reaction [Zn(H2O)6]²⁺ + C3H3N2⁻ ⇌ [Zn(C3H4N2)(OH)(H2O)3]⁺ + 2 H2O in aqueous solution, ligand, in any protonation state: pyrazole
functional: ωB97M-V/SMD//B3LYP-D4 with 12 explicit outer waters
remark: this method missed its lab check; the method's mean absolute error on like measurements is 1.8 log units
lg K for complex formation at 25 °C: 8.8
standard Gibbs free energy change for the reaction at 25 °C: -50.3 kJ mol⁻¹